formula & space group & case & theory & remark & result \\
\hline
trigonal F6NiRbSb & P3 & - & DFT-HSE06 & - & calculated bandgap 5.25 eV \\
monoclinic ordered Cs0.5Rb0.5TlHgS2 & P2 & under biaxial strain of -0.5% in the (001) plane & DFT-r2SCAN & - & average volume per atom 35.0 Å³ per atom \\
tetragonal Ti-Ru compound Ti2Ru & P4/mmm & - & WC & - & mean density of states in a window of roughly ±0.2 eV centred on E_F 0.907 states/eV per atom \\
triclinic GaHTe & P1 & - & r²SCAN+D3(BJ) & - & lattice parameter a 4.068 Å; cell parameter along the b axis 4.068 Å; unit-cell parameter c 10.66 Å; density 4.311 g cm⁻³; average nearest-neighbor distance 1.944 Å; average distance between Te and its 3 nearest neighbours 2.663 Å \\
orthorhombic PtBiTe (platinum bismuth telluride) & Pmn21 & uniaxial [001] strain of +2.4% & DFT-r2SCAN & - & lowest zone-center optical phonon frequency (negative if imaginary) 53.92 cm⁻¹ \\
L1₂-ordered AgPt3 & - & - & DFT (LDA) & - & mean density of states in a window of roughly ±0.2 eV centred on E_F 0.910 states/eV per atom \\
cubic Ti-W compound TiW2 & Fd-3m & - & DFT-PBEsol & - & mean density of states in a window of roughly ±0.2 eV centred on E_F 0.475 states/eV per atom; direction-averaged Drude plasma frequency 4.632 eV; direction-averaged ρλ 15.08 10⁻¹⁶ Ω m² \\
tetragonal BaCuGaGe2 (barium copper gallium germanide) & I-4m2 & - & AM05 & doubtful: it includes the strain energy of another functional's geometry & ΔH_f -0.37 eV atom⁻¹ \\